Calculated properties

Calculations on the (310) surface plane of orthorhombic Na₂AuBi (Cmcm, No. 63) (Bi-terminated, with Na beneath) with r2SCAN+rVV10 yield a Δz of surface Bi (positive away from the slab center) of 0.16 Å.

Calculations on the (001) surface plane of triclinic Dy₂Co(SO₄)₂(TeO₃)₂ (P-1, No. 2) (terminated by half a layer of Co, with O beneath) with r2SCAN+U yield a Δz of surface Co (positive away from the slab center) of -0.60 Å.

Calculations on the (131) surface plane of orthorhombic MgAu₂ (Cmcm, No. 63) (MgAu₂-terminated, with MgAu₂ beneath) with DFT-r2SCAN yield a Δz of surface Mg (positive away from the slab center) of 0.06 Å and a Δz of surface Au (positive away from the slab center) of 0.04 Å.

With r2SCAN+rVV10, we obtain for the (010) surface plane of orthorhombic TaSe₅ (Cmcm, No. 63) (terminated by 2 Se, with Se beneath) a Δz of surface Se (positive away from the slab center) of 0.01 Å.